compound, space group, theory, result
Sr6Se2TeS3, "Cm, monoclinic", HSE06, mean distance from Te to its 6 nearest neighbours 3.224 Å; mean distance from S to its 6 nearest neighbours 3.071 Å
SnPb5SeTe3S2, "Pm, monoclinic", HSE06, mean distance from Te to its 6 nearest neighbours 3.200 Å; mean distance from S to its 6 nearest neighbours 3.179 Å
Pb4Sn4Se2Te5S, "C2/m, monoclinic", r²SCAN, mean distance from Te to its 6 nearest neighbours 3.203 Å; mean distance from S to its 6 nearest neighbours 3.040 Å
As2Sb2TeSe2, "Pm, monoclinic", rVV10, mean distance from Te to its 6 nearest neighbours 3.170 Å; mean distance from Se to its 6 nearest neighbours 3.124 Å
Ca4GeTe3Se2, "P1, triclinic", HSE06, mean distance from Te to its 6 nearest neighbours 3.133 Å